Computed values

vdW-DF2 run on tetragonal Pd5Pt2Fe2Mn (#99) finished: density of states within about 0.2 eV of the Fermi energy = 0.938 states/eV per atom, spin polarization near E_F = -35.73 %, maximum site-projected spin moment = 3.876 Bohr magnetons
DFT-PBEsol run on hexagonal Ni7Ti (#187) finished: density of states within about 0.2 eV of the Fermi energy = 1.501 states/eV per atom, spin polarization near E_F = -44.93 %, VRH shear modulus G = 82.72 GPa, E_VRH = 220.7 GPa, elastic constant C11 = 340.6 GPa, elastic constant C12 = 174.3 GPa